First-principles data

## LiHfIrGe (F$\bar{4}$3m)
WC results
calculated band gap E$_g$: 1.0 eV